[rev-vdW-DF2] surface-bound Al(CH2CHCH2)(CH3)2 on aluminum-terminated NiAl(100) (remark: this method missed its lab check on binding energies): harmonic free energy of adsorption at 10 Pa (200 °C) = -1.20 eV, harmonic free energy of adsorption at 10 Pa (300 °C) = -0.89 eV, harmonic free energy of adsorption at 10 Pa (400 °C) = -0.58 eV
[r2SCAN+rVV10//rev-vdW-DF2] AlH3 adsorbed on Al/Ru-terminated RuAl(110) (remark: the same calculation in rev-vdW-DF2 missed its lab check on binding energies; the slab's lower magnetic state isn't used): harmonic free energy of adsorption at 10 Pa (200 °C) = -3.21 eV, harmonic free energy of adsorption at 10 Pa (300 °C) = -2.98 eV, harmonic free energy of adsorption at 10 Pa (400 °C) = -2.75 eV